ZrSnTe₂S₂, freestanding sheet | DFT-PBEsol | density of states within about 0.4 eV of the Fermi level 0.249 states/eV per atom
Y₂PtSi₃ [P6/mmm, No. 191], cobalt-for-platinum substitution, 1 of 4 replaced | DFT-PBEsol | substitution energy 1.2 eV
KHBr₂ [I4/mcm, No. 140] | hybrid DFT (HSE06) | shear modulus (Hill average) 6.22 GPa | Young's modulus (Hill average) 15.82 GPa | elastic constant C11 22.77 GPa | elastic constant C12 12.78 GPa | elastic constant C13 5.22 GPa | elastic constant C33 16.38 GPa
GaAl₂As₃ [Pmn2₁, No. 31], (100)-oriented surface, d_slab = 8.0 Å | HISS | electron affinity 4.0 eV
MnAlSi [I4mm, No. 107], (110)-oriented surface, d_slab = 10.6 Å | rVV10 | net magnetic moment 0.3 μB per atom
CoPtSe₄ [C2/m, No. 12], freestanding sheet, 1 ML | r²SCAN+rVV10 | work function 5.8 eV
Ag₇In₃ [C2/m, No. 12] | GAM | volume 20 Å³ per atom
Sc₃CoCu₂ [P4/mmm, No. 123], (101)-oriented surface, d_slab = 9.0 Å | DFT (r2SCAN) | mean distance to the nearest neighbour 2.641 Å | distance between the film's outermost nuclei 7.791 Å | shortest distance between two atoms 2.474 Å
CaPdBN [P4/nmm, No. 129], (100)-oriented surface, d_slab = 13.1 Å | HISS | calculated smallest direct gap 0.506 eV
Ti3V3Pb2O [P1] | DFT (r2SCAN) | mean distance from V to its nearest neighbour 2.038 Å
Sn₄SbP₂ [R-3m, No. 166], (10-11)-oriented surface, d_slab = 3.5 Å | optB88-vdW | work function 4.2 eV
RbMnVBr6 [P312] | DFT-PBEsol | transverse speed of sound in a polycrystal 1.355 km/s | elastic Debye temperature 141.0 K